{"formula": "AlBr* on W(110)", "xc": "RPBE//rev-vdW-DF2", "remark": "the same calculation in rev-vdW-DF2 missed its lab check on binding energies", "Gibbs adsorption energy within the harmonic approximation at 200 °C and 10 Pa [eV]": -1.33, "Gibbs adsorption energy within the harmonic approximation at 300 °C and 10 Pa [eV]": -1.09, "Gibbs adsorption energy within the harmonic approximation at 400 °C and 10 Pa [eV]": -0.85}
{"formula": "Al(hfac)(CH3)2 adsorbed on Cu(111)", "case": "hfac: hexafluoroacetylacetonate", "xc": "rev-vdW-DF2", "remark": "this method missed its lab check on binding energies", "Gibbs adsorption energy within the harmonic approximation at 200 °C and 10 Pa [eV]": 0.76, "Gibbs adsorption energy within the harmonic approximation at 300 °C and 10 Pa [eV]": 1.03, "Gibbs adsorption energy within the harmonic approximation at 400 °C and 10 Pa [eV]": 1.30}
{"formula": "EtCpH on Ru(0001)", "case": "EtCpH: 1-ethylcyclopentadiene", "xc": "r²SCAN+rVV10//rev-vdW-DF2", "remark": "the same calculation in rev-vdW-DF2 missed its lab check on binding energies", "Gibbs adsorption energy within the harmonic approximation at 200 °C and 10 Pa [eV]": -1.48, "Gibbs adsorption energy within the harmonic approximation at 300 °C and 10 Pa [eV]": -1.18, "Gibbs adsorption energy within the harmonic approximation at 400 °C and 10 Pa [eV]": -0.89}
{"formula": "O₂ surface species on ScSi(010) with Sc and Si in the topmost layer (axis lengths c < a < b)", "xc": "RPBE//rev-vdW-DF2", "remark": "the same calculation in rev-vdW-DF2 missed its lab check on binding energies; the program warned about an electronic state", "Gibbs adsorption energy within the harmonic approximation at 200 °C and 10 Pa [eV]": -2.24, "Gibbs adsorption energy within the harmonic approximation at 300 °C and 10 Pa [eV]": -2.00, "Gibbs adsorption energy within the harmonic approximation at 400 °C and 10 Pa [eV]": -1.77}
{"formula": "AlCl adsorbed on Al/Rh-terminated RhAl(110)", "xc": "optB88-vdW//rev-vdW-DF2", "remark": "the same calculation in rev-vdW-DF2 missed its lab check on binding energies", "Gibbs adsorption energy within the harmonic approximation at 200 °C and 10 Pa [eV]": -1.78, "Gibbs adsorption energy within the harmonic approximation at 300 °C and 10 Pa [eV]": -1.54, "Gibbs adsorption energy within the harmonic approximation at 400 °C and 10 Pa [eV]": -1.31}
{"formula": "atomic Cl adsorbed on Si-terminated NbSi2(10-12)", "xc": "RPBE//rev-vdW-DF2", "remark": "the same calculation in rev-vdW-DF2 missed its lab check on binding energies", "Gibbs adsorption energy within the harmonic approximation at 200 °C and 10 Pa [eV]": -2.21, "Gibbs adsorption energy within the harmonic approximation at 300 °C and 10 Pa [eV]": -2.00, "Gibbs adsorption energy within the harmonic approximation at 400 °C and 10 Pa [eV]": -1.79}
{"formula": "CH₃CH₂CHCH₂* on Mo(110)", "xc": "rev-vdW-DF2", "remark": "this method missed its lab check on binding energies", "Gibbs adsorption energy within the harmonic approximation at 200 °C and 10 Pa [eV]": -0.59, "Gibbs adsorption energy within the harmonic approximation at 300 °C and 10 Pa [eV]": -0.30, "Gibbs adsorption energy within the harmonic approximation at 400 °C and 10 Pa [eV]": -0.02}
{"formula": "CH₂CHCHCCH₂ adsorbed on the (010) surface of NiSi with mixed Ni/Si termination (lattice parameters b < a < c)", "xc": "optB88-vdW//rev-vdW-DF2", "remark": "the same calculation in rev-vdW-DF2 missed its lab check on binding energies", "Gibbs adsorption energy within the harmonic approximation at 200 °C and 10 Pa [eV]": -1.70, "Gibbs adsorption energy within the harmonic approximation at 300 °C and 10 Pa [eV]": -1.38, "Gibbs adsorption energy within the harmonic approximation at 400 °C and 10 Pa [eV]": -1.06}
{"formula": "TaH3Cp2 adsorbed on Si-terminated TaSi2(10-12)", "xc": "optB88-vdW//rev-vdW-DF2", "remark": "the same calculation in rev-vdW-DF2 missed its lab check on binding energies", "Gibbs adsorption energy within the harmonic approximation at 200 °C and 10 Pa [eV]": -0.05, "Gibbs adsorption energy within the harmonic approximation at 300 °C and 10 Pa [eV]": 0.23, "Gibbs adsorption energy within the harmonic approximation at 400 °C and 10 Pa [eV]": 0.51}
{"formula": "Al(CH₃)₃ adsorbed on the Al/Ir termination of IrAl(110)", "xc": "RPBE//rev-vdW-DF2", "remark": "the same calculation in rev-vdW-DF2 missed its lab check on binding energies; a bond is so stretched that an adsorbate may be little more than its pieces; some starts fell apart, so it may be short-lived", "Gibbs adsorption energy within the harmonic approximation at 200 °C and 10 Pa [eV]": 0.57, "Gibbs adsorption energy within the harmonic approximation at 300 °C and 10 Pa [eV]": 0.83, "Gibbs adsorption energy within the harmonic approximation at 400 °C and 10 Pa [eV]": 1.10}
{"formula": "CH₃CCH(ads) on Si-terminated TiSi₂(111), C54 phase", "xc": "RPBE//rev-vdW-DF2", "remark": "the same calculation in rev-vdW-DF2 missed its lab check on binding energies", "Gibbs adsorption energy within the harmonic approximation at 200 °C and 10 Pa [eV]": -0.20, "Gibbs adsorption energy within the harmonic approximation at 300 °C and 10 Pa [eV]": 0.07, "Gibbs adsorption energy within the harmonic approximation at 400 °C and 10 Pa [eV]": 0.34}
{"formula": "MoF₆(ads) on hex. MoSi₂(101̄1) (Si-term.)", "xc": "optB88-vdW//rev-vdW-DF2", "remark": "the same calculation in rev-vdW-DF2 missed its lab check on binding energies; the surface itself rearranges", "Gibbs adsorption energy within the harmonic approximation at 200 °C and 10 Pa [eV]": -1.01, "Gibbs adsorption energy within the harmonic approximation at 300 °C and 10 Pa [eV]": -0.79, "Gibbs adsorption energy within the harmonic approximation at 400 °C and 10 Pa [eV]": -0.56}